r2SCAN-L run on Al3NPAs (Imm2), at 5 GPa finished: calculated minimum vertical band gap = 0.811 eV
M06 run on GaAl2As2Bi (I-4m2) finished: calculated minimum vertical band gap = 1.375 eV
optB86b-vdW run on FSeZn (C2), +1.6% equibiaxial strain in (001) finished: calculated minimum vertical band gap = 1.818 eV
HSE06 run on Cd4SbAsI2 (I-4) finished: calculated minimum vertical band gap = 1.441 eV